{"formula": "Ga₈P₇Sb", "sg": "No. 8", "case": "+1.5% uniaxial strain parallel to [010]", "xc": "GLLB-SC", "conduction-band effective mass [m_0]": 0.17}
{"formula": "LaZnTl", "sg": "No. 194", "xc": "DFT (PBEsol)", "DOS near EF (about ±0.2 eV) [states/eV per atom]": 0.643}